Computed values

rhombohedral RbLaO₂(0001) with a tetragonal HfO₂(101) overlayer / r2SCAN+rVV10 / ideal work of separation (W_sep) 0.273 J m⁻² / shortest interatomic distance across the interface 3.12 Å / interface dipole Δ 0.695 eV
TiO₂(100) [P4₂/mnm] with a tetragonal CaHI(001) overlayer / r2SCAN+rVV10 / ideal work of separation (W_sep) 0.180 J m⁻² / shortest interatomic distance across the interface 3.17 Å / interface dipole Δ 0.116 eV
cubic Cu(100) with a cubic Cu₃Au(100) overlayer, coincidence cell 4 / r2SCAN+rVV10 / ideal work of separation (W_sep) 3.37 J m⁻² / shortest interatomic distance across the interface 2.38 Å / contact potential difference Φ(Cu₃Au) − Φ(Cu) 0.0121 eV
Ti-terminated Ti₃AlC₂(0001)–Cr(110) interface / r2SCAN+rVV10 / separation work 4.22 J m⁻² / interfacial separation 2.44 Å
ZnO(101̄0)–Bi(0001) interface / r2SCAN+rVV10 (remark: this method failed a lab check: a work of adhesion's change between two substrates) / separation work 0.570 J m⁻² / metal–substrate work of adhesion W_a (not exceeding 2σ_metal) 0.573 J m⁻²
cubic LiF(100) with a hexagonal Ti(101̄1) overlayer / r2SCAN+rVV10 (remark: this method failed a lab check: work of separation) / ideal work of separation (W_sep) 0.622 J m⁻²
R-3c FeBO3(10-14) on Cmcm Al2TiO5(010) / r2SCAN+rVV10 / ideal work of separation (W_sep) 0.957 J m⁻² / shortest interatomic distance across the interface 1.90 Å / interface dipole Δ -0.538 eV
orthorhombic CaNb₂O₆(100) with a cubic Au(111) overlayer / r2SCAN+rVV10 (remark: this method failed a lab check: work of separation) / ideal work of separation (W_sep) 0.505 J m⁻²